Simulation summary

When KCuSe (P63/mmc) is calculated with r²SCAN+rVV10 with independent particles and HSE06's gap, the electronic permittivity by independent particles is 5.78, the spread of the onset of absorption between polarisations is 2.50 eV, the limiting solar efficiency of a film 500 nm thick is 32.5 % and the absorption coefficient at 589 nm is 6.66 per μm.